Ti2NiSi2 [C2/m], (20-1) surface; the study of adsorption in HSE06 (starting from r2SCAN's structures); chlorine adsorption energy calculated with the HSE06 hybrid functional: -2.001 eV
Ga₃IrTi₂(0001) slab [P6₃/mmc]; the study of adsorption in HSE06 (starting from r2SCAN's structures); chlorine adsorption energy calculated with the HSE06 hybrid functional: -2.06 eV